compound & theory & remark & result \\
\hline
Cu$_{2}$GeSe$_{3}$(010) with a cubic TaN(100) overlayer & r2SCAN+rVV10 & this method failed a lab check: work of separation & work of interfacial separation 1.52 J/m2 \\
InBO$_{3}$(10$\bar{1}$1) with an Ir(111) overlayer & r2SCAN+rVV10 & this method failed a lab check: work of separation & work of interfacial separation 1.34 J/m2 \\
Co$_{2}$MnGa(100) with a VN(100) overlayer & r2SCAN+rVV10 & - & work of interfacial separation 5.00 J/m2; shortest interfacial contact distance 1.88 Å; contact potential across the interface -0.507 eV \\
Fd-3m Lu2Ti2O7(110) on P42/mnm SnO2(110) & r2SCAN+rVV10 & - & work of interfacial separation 0.947 J/m2; shortest interfacial contact distance 2.01 Å; interface dipole (ID) -1.48 eV \\
Ge$_{4}$As$_{2}$Te$_{7}$(0001) with a Ba$_{4}$As$_{2}$O(001) overlayer, fit 2 & r2SCAN+rVV10 & - & work of interfacial separation 0.606 J/m2; shortest interfacial contact distance 2.70 Å; interface dipole (ID) -1.39 eV \\
rhombohedral Al$_{2}$O$_{3}$(01$\bar{1}$2) with a SrZnF$_{4}$(101) overlayer & r2SCAN+rVV10 & - & work of interfacial separation 1.80 J/m2; shortest interfacial contact distance 1.81 Å; interface dipole (ID) -0.512 eV \\
AlP(110) with a Cu$_{2}$SnS$_{3}$(010) overlayer & r2SCAN+rVV10 & - & work of interfacial separation 1.92 J/m2; shortest interfacial contact distance 2.25 Å; interface dipole (ID) 0.326 eV \\
Th$_{2}$N$_{2}$Te(102) with a CaS(100) overlayer & r2SCAN+rVV10 & - & work of interfacial separation 0.913 J/m2; shortest interfacial contact distance 2.41 Å; interface dipole (ID) -0.141 eV \\
CuInSe$_{2}$(101) with a SrMg$_{2}$As$_{2}$(10$\bar{1}$1) overlayer & r2SCAN+rVV10 & - & work of interfacial separation 0.590 J/m2; shortest interfacial contact distance 2.33 Å; interface dipole (ID) -0.917 eV \\
monoclinic BiVO$_{4}$(010) with a Cu(100) overlayer & r2SCAN+rVV10 & this method failed a lab check: work of separation & work of interfacial separation 1.13 J/m2 \\
Tm(0001) with an InTe(100) overlayer, fit 2 & r2SCAN+rVV10 & - & work of interfacial separation 2.53 J/m2; shortest interfacial contact distance 3.01 Å; contact potential across the interface 1.06 eV \\
monoclinic HfZrO$_{4}$(001) [ferroelectric hafnia (100)] with a Ta$_{2}$N(10$\bar{1}$0) overlayer & r2SCAN+rVV10 & this method failed a lab check: work of separation & work of interfacial separation 3.30 J/m2 \\